Ge dangling bond (backed by two O and one Ge) with B in place of the Ge near the interface of GeO2 on Ge(001) (model 2), at a depth of 1.2 Å in amorphous GeO$_{2}$ from interface 1 by DFT (r2SCAN) (remark: one site in one model; not checked against measurements) → passivation reaction energy (negative if exothermic) exchanging atoms with α-rhombohedral B and Ge (Fermi level at mid-gap of Ge) -2.04 eV